{"compound": "amorphous InGaZnO4 of low density (5.24 g/cm³)", "system": "H atom (neighbours Ga at 1.53 Å (which has 3 O); nearest O at 2.36 and 2.53 Å) at an O vacancy with one H 3.9 Å away (charge -1; as H on metal; the missing O was bonded to 2 In and 1 Ga; the metals nearest to the vacant site are In at 1.6 Å, In at 2.0 Å, In at 2.9 Å, In at 3.5 Å and Ga at 3.5 Å)", "method": "r2SCAN meta-GGA", "remark": "such values missed their lab check, which had only other elements; a learned potential made the glass; metals trap two of the electrons, and in HSE06 such forms are almost never as stable as charge +1", "C_Q(²H) [MHz]": 0.086, "quadrupolar asymmetry parameter η_Q": 0.09}